Mg/Nb co-substituted Pca2₁ HfO2 (Mg on 3.12% of cation sites, Nb on 6.25% of cation sites), stress-free, one quasi-random Hf29Nb2MgO64 cell
functional: r2SCAN+rVV10
remark: not checked against measurements
B_VRH: 220 GPa
shear modulus G (VRH): 117 GPa

bare Co(0001), C atom (bonded to N and 2 C) of intact adsorbed benzotriazole, coverage 1.19 per nm²
functional: r2SCAN on r2SCAN+rVV10 geometries
atoms-in-molecules (AIM) charge on C in the ground state: 0.41 e
atoms-in-molecules (AIM) charge on C with the core vacancy present and its charge counted: -0.81 e
screening electrons gained by the adsorbate with the core hole (Bader count, which overstates charge transfer): 0.87

the gas-phase reaction GaH2Me → GaH2 + Me
functional: a collision-limit estimate on r2SCAN-D4//PBE0-D3(BJ)
remark: not checked against measurements
log10 k∞ (s⁻¹), upper bound, 200 °C: -15.0
log10 k∞ (s⁻¹), upper bound, 300 °C: -9.3
log10 k∞ (s⁻¹), upper bound, 400 °C: -5.4

hafnium silicate (HfSiO4) [I41/amd], vanadium replacing hafnium, charge -2, spin 3/2, about C2v symmetry, nucleus: V with 6 O at 2.12 to 2.22 Å, part of the defect and with the most spin
functional: r2SCAN on HSE06 geometries
remark: transition-metal guests' couplings missed their lab check; the orbital term is left out, and may be large
isotropic hyperfine constant a_iso of vanadium-51: -130 MHz
A_dip(⁵¹V) (A∥ = A_iso + 2A_dip): -3.23 MHz

amorphous In-Ga-Zn oxide (In:Ga:Zn = 1:4:1), O atom (bonded to 3 Ga and 1 Zn; 3.04 Å from the defect) at an O vacancy (charge 0; the missing O was bonded to 2 Ga and 1 Zn; nearest metals Ga at 1.5 Å, Ga at 1.6 Å, Zn at 2.2 Å, Zn at 3.6 Å and Zn at 3.6 Å)
functional: DFT-r2SCAN
remark: such values missed their lab check; a learned potential made the glass
nuclear quadrupole coupling constant C_Q of ¹⁷O: -2.13 MHz
EFG asymmetry parameter η: 0.85

amorphous oxide with a metal composition of In:Ga:Zn = 10:1:1, O atom (neighbours In at 2.07 Å (which has 6 O), In at 2.08 Å (6 O), In at 2.09 Å (6 O)), defect-free, quenched sample 6, 1 eV broadening, energy scale calibrated to ZnO's measured peak
functional: r2SCAN with half a core hole
remark: not checked against measurements; a learned potential made the glass
absolute height of the 1st of 3 peaks in the oxygen K-edge absorption spectrum: 1.19 Mb
O K-edge XAS peak cross-section (peak 2 of 3): 1.11 Mb
σ_peak (O K-edge XAS, peak 3 of 3): 0.34 Mb

uncovered (110) surface of GeO2 with the rutile structure, ordered monolayer of the phosphonic acid C6H7O3P (R-PO(OH)2 → RPO3H* + H*, R = phenyl, H* on a surface anion), 3.74 molecules per nm², 2 per cell
functional: rev-vdW-DF2
remark: not checked against measurements; sensitive to the slab's thickness; a proton has passed between the heads, so the equation gives their average form
per-molecule reaction energy ΔEr (from the uncoated surface and gaseous reactant, ΔEr < 0 favorable): -2.82 eV
ΔE_rxn per unit area (vs uncoated surface + gas, negative if exothermic): -10.5 eV/nm²

gaseous Zr(MeCp)Me(OMe), name: methoxo(methyl)(methylcyclopentadienyl)zirconium
functional: G0W0@ωB97X-D3(BJ)//ωB97X-D3(BJ)
remark: not checked against measurements
binding energy of occupied level 19, counted from the highest, with levels of like energy grouped: 21.5 eV
binding energy of occupied level 20, counted from the highest, with levels of like energy grouped: 21.6 eV
binding energy of occupied level 21, counted from the highest, with levels of like energy grouped: 22.5 eV
binding energy of occupied level 22, counted from the highest, with levels of like energy grouped: 23.9 eV
binding energy of occupied level 23, counted from the highest, with levels of like energy grouped: 26.9 eV
binding energy of occupied level 24, counted from the highest, with levels of like energy grouped: 29.6 eV